the dissociation of adsorbed CHCHCHCHCHC into adsorbed CHCCHCHCHC and adsorbed H on the Ru/Si-terminated (110) surface of CsCl-type RuSi was studied in rev-vdW-DF2 (remark: this method missed its lab check; the barrier may be too low, as DFT didn't follow the whole path), where its forward activation barrier from the adsorbed reactant equals 0.92 eV.

Within DFT-r2SCAN, an O atom (bonded to 3 In; 3.15 Å from the defect) at interstitial H (charge -1; as H on metal; nearest metals In at 1.8 Å, In at 2.0 Å, In at 2.9 Å, In at 3.0 Å and Ga at 3.0 Å) in amorphous In-Ga-Zn oxide (In:Ga:Zn = 4:1:1) (remark: such values missed their lab check; a learned potential made the glass; usually not the lowest form at this charge) is found to have a ¹⁷O quadrupole coupling constant (C_Q) of 4.89 MHz and a quadrupolar asymmetry parameter ηQ of 0.78.

the aqueous conversion of [HfCl2(OH)3(H2O)]⁻ (octahedral, singlet) to [HfCl2(OH)3(H2O)2]⁻ (pentagonal bipyramidal, singlet) (reaction balanced with liquid water) was studied in LC-ωPBE-D3(BJ)/SMD//B3LYP-D4 with no outer waters (remark: not checked against measurements), where its ΔG⦵ at 25 °C equals 40.3 kJ/mol.

Within harmonic transition-state theory on r2SCAN+rVV10//rev-vdW-DF2, loss of one F atom from adsorbed Al(C₂H₅)₂F to the surface, forming Al(C₂H₅)₂* and F*, on Al-terminated RuAl(100) (remark: the same calculation in rev-vdW-DF2 missed its lab check on barriers) is found to have a log10 k_fwd (s⁻¹) at 200 °C of 0.9, a log10 k_fwd (s⁻¹) at 300 °C of 3.1, a log10 k_fwd (s⁻¹) at 400 °C of 4.7, a log10 of the backward rate constant in site⁻¹ s⁻¹ at 300 °C and unit coverages of 10.9 and a common logarithm of the reaction probability per molecule striking the surface from the gas at 300 °C of 0.0.

Within RPBE//r2SCAN+rVV10, the reaction Zn* + Cl* + HCOOH(g) → Zn(HCOO)* + HCl(g) at a top Zn atom (originally bonded to 4 Cl) on (100) facet of δ-ZnCl₂ (surface unit cell of 1.82 nm²) (remark: not checked against measurements) is found to have a reaction energy ΔE for taking up the ligand of 0.44 eV.

Within ωB97M-V/SMD//B3LYP-D4 with no outer waters, [Fe(CH₄N₂O)(H₂O)₅]3+ (solvent: water) (octahedral, sextet, ligand bound by 1 carbonyl O; ligand, in any protonation state: urea) is found to have a Wiberg bond order from Fe to the ligand's carbonyl O of 0.44, a smallest Wiberg bond order among the Fe–OH2 bonds of 0.23 and a largest Wiberg index between iron and any aqua ligand of 0.25.

adsorbed Cl₂ on Si(110):H with every surface Si site bearing one H (associative (non-dissociative) adsorption at 0.80 nm⁻²) was studied in HSE06-D3//r2SCAN+rVV10 (remark: not checked against measurements; at best metastable, as a reacted form is lower in r2SCAN+rVV10), where its adsorption energy (negative if bound) equals -0.22 eV.

Within ωB97X-D3(BJ), gaseous La(CF3)2⁺ (singlet, rearranged, cation of: bis(trifluoromethyl)lanthanum) is found to have a minimum internuclear distance r_min(La–C) of 2.902 Å.